formula, symmetry, system, method, remark, result, lab value
HfTiS2Se2, Pm, "sheet, 1 layer", WC, doubtful, work function 5.51 eV, -
Ca₂ScVO₆, No. 87, -, GGA-PBEsol, -, highest Γ-point phonon frequency of the simulation cell 809.1 cm-1, -
corundum-type In2O3, R-3c, "(0001) surface, 9.7 Å film", PBEsol+D3(BJ), -, E_vac − E_CBM 5.11 eV, In2O3 (Ia-3): electron affinity 4.5 eV
ZrTiSeS₅, No. 6, -, PET-OMAD-S+D3(BJ) (machine-learned potential), -, ΔHf -1.27 eV/atom, -